DFT results

Task: estimate the RPBE//rev-vdW-DF2 result for the fragmentation of surface-bound Co(CH2CHCH2)(CO)3 into Co(CH2CHCH2)(CO)2 and CO adsorbates on Si-terminated CoSi2(111) after preadsorption of 8.1 × 10¹⁴ Cl atoms/cm² (cell cross-section 1.49 nm^2) (remark: the surface itself rearranges; the layer rearranges into a higher form than its reference, and a lower one may exist; the barrier may be far too high, as the top wasn't joined to the reactant; no saddle, as the path falls straight to the products; the reactant is unbound in this method, so this means little).
Answer: energy of the proposed path's top above the adsorbed reactant 1.09 eV